First-principles data

crystal	space group	case	method	remark	result
initially bare α-Al2O3(0001), after replacing 5.1 O per nm² by S	-	1.37 nm² cell	r2SCAN+rVV10	a rebuilt layer, which a real surface needn't reach	back-bond scission count per cell 4
InGaZnO4	P2/m	W on In's site next to Zn on Ga's site, Ga and Zn ordered in rows, charge +1, spin 1/2, on the In site with 6 O at a mean 2.19 Å, about C1 symmetry, nucleus: In with 6 O at 2.14 to 2.31 Å, 3.34 Å from the atom with the most spin, mean of 2 alike	HSE06	the isotropic part lacks core polarization	A(¹¹⁵In) principal value (smallest in magnitude) 332 MHz; intermediate-magnitude principal value of the ¹¹⁵In hyperfine tensor 333 MHz; ¹¹⁵In hyperfine A-tensor eigenvalue with the largest absolute value 348 MHz
Ti(N(CH3)2)2Cl2 adsorbed on Al-terminated Al3Ti(110) precovered with 5.0 C2H5 per nm²	-	1.4 nm² cell	r2SCAN+rVV10//rev-vdW-DF2	the same calculation in rev-vdW-DF2 missed its lab check on clean surfaces	adsorption energy (negative values indicate binding) -0.55 eV
substitutional Hf at the Ti site 0.4 Å below the Si/Ti-terminated TiSi(210) surface	-	axes b < c < a	RPBE on rescaled rev-vdW-DF2 geometries	the same calculation in rev-vdW-DF2 missed its lab check on pure metals	substitution energy of Hf for Ti relative to bulk Hf and bulk Ti 0.10 eV; E$_{seg}$ (vs. equivalent site 5.1 Å deep, negative when this site is preferred) 0.01 eV
NbN	P$\bar{6}$m2	vacancy-mediated migration of Na, on Nb's site, paired with a vacancy of Nb	optB86b-vdW on r2SCAN geometries	the same calculation in r2SCAN missed its lab check; a structure wasn't relaxed in its final electronic state	activation energy of diffusion at a fixed vacancy concentration 1.94 eV
(0001) surface of β-Si$_3$N$_4$ bearing 6.0 NH$_2$ and 6.0 NH per square nanometer	-	band of the symmetric N-H stretch of NH2 bonded to Hf (3 modes per cell) at the reacting site after the step N-HfCl(NH2)2* + NH3 → N-Hf(NH2)3* + HCl (earlier: HfCl4 binds at N-H and loses Cl as HCl, then NH3 replaces the grafted group's Cl with NH2, releasing HCl (twice)), 1.5 nm² cell	r2SCAN+rVV10	not checked against measurements; the product may have lower forms	IR intensity per cell with the field normal to the surface 0.4 km/mol
protolytic elimination of CH$_4$ from InH(CH$_3$)$_2$ + H$_2$ to form InH$_2$(CH$_3$) in the gas phase	-	-	PW6B95-D3(BJ)//ωB97X-D3(BJ)	the same calculation in ωB97M-V missed its lab check on activation energies	298 K activation enthalpy for the singlet channel measured from the separated-reactant asymptote 140.5 kJ mol⁻¹
the reaction CH2CHCHCCH2* → CH2CCHCCH2* + H* on Al/Cu-terminated η2-CuAl(001) (axes b < c < a)	-	-	RPBE//rev-vdW-DF2	not checked against measurements	surface reaction energy ΔE, each adsorbate in its own cell 0.71 eV
gas-phase dissociation CoH(iPr-amd) → CoH + iPr-amd	-	iPr-amd: N,N'-diisopropylacetamidinato	ωB97M-V//ωB97X-D3(BJ)	not checked against measurements; the double hybrid and the other functionals disagree	bond dissociation energy D_0 3.53 eV
the gas-phase dissociative electron attachment e⁻ + InCl3(NHMe2) → InCl2(NHMe2)⁻ + Cl	-	-	CCSD(T)//ωB97X-D3(BJ)	not checked against measurements	minimum energy thermochemically required for the reaction at 0 K 1.41 eV
amorphous indium gallium zinc oxide with an atomic ratio of In:Ga:Zn = 5:1:3	-	O atom (bonded to 3 In; 3.82 Å from the defect) at interstitial H (charge -1; as a hydroxyl; nearest metals Zn at 2.3 Å, In at 2.6 Å, Ga at 2.8 Å, In at 2.9 Å and Zn at 3.0 Å)	LAK on r2SCAN geometries	such values missed their lab check; a learned potential made the glass; it may ionize in a larger cell; metals trap two of the electrons, and in HSE06 such forms are almost never as stable as charge +1	¹⁷O quadrupole coupling C_Q (eQV_zz/h) 5.35 MHz
hydroxylated (101) surface of α-cristobalite SiO$_2$, 4.9 OH nm⁻², all single silanols	-	reaction O-GaEt2* + O3 → O-GaEt(CH2CH2-OOOH)* (oxidant's insertion; following O-H* + GaEt3 → O-GaEt2* + C2H6; the grafted Ga is bonded to one O and one OH of the surface), 1.63 nm² cell	r2SCAN+rVV10	-	C–O distance for the bond formed in the reaction, in the product 1.45 Å; H–O distance for the bond formed in the reaction, in the product 0.98 Å
reactant complex of the gas-phase silylation Ru(CH2CHCH2)2(cod) + Si2H6 → Ru(CH2CHCH2)(SiH3)(cod) + SiH3CH2CHCH2	-	singlet; cod: 1,5-cyclooctadiene	PW6B95-D3(BJ)//ωB97X-D3(BJ)	not checked against measurements	enthalpy change from the free reactants at 298 K 33.9 kJ mol⁻¹
N$_2$H$_4$ on the hfac-covered Ir(211) surface (1.6 hfac nm⁻²)	-	1.82 nm² cell, hfac: hexafluoroacetylacetonate	rev-vdW-DF2	-	nearest surface Ir distance from adsorbate N 2.16 Å; r(N–H) within the adsorbate 1.03 Å; d_N–N of the adsorbed species 1.48 Å
wurtzite ZnO doped with 25% Cd on the cation sites	-	(0001) film at -1% biaxial strain, one quasi-random Zn36Cd12O48 cell, lowest unconstrained path found for polarization reversal in 48 formula units	HSE06 on r2SCAN+rVV10 geometries	-	computed energy band gap (at the transition state) 1.99 eV
bixbyite In$_2$O$_3$	Ia$\bar{3}$	C substituting for O, net spin 0 μB at charge +6 and 1 μB at charge +5	DD-r2SCAN	it has rearranged away from the named sites; one charge is never the lowest (negative U); an unsure charge correction; such values missed their lab check	E$_{abs}$ for electron photoemission to the conduction band from q = +5 (vertical) 2.41 eV